Computed values

Co2Cu2Ag3Al (#99)
functional: MACE-MPA-0 (machine-learned potential)
remark: doubtful: the cell and its end members may not have kept one structure
energy relative to the composition-weighted average of Co2Cu5Al and Co2Ag5Al in their Pmm2 forms: 47.70 meV/atom

Co2Cu4AgAl (Pmm2)
functional: MACE-MPA-0 (machine-learned potential)
remark: doubtful: the cell and its end members may not have kept one structure
energy relative to the composition-weighted average of Co2Cu5Al and Co2Ag5Al in their Pmm2 forms: 41.00 meV/atom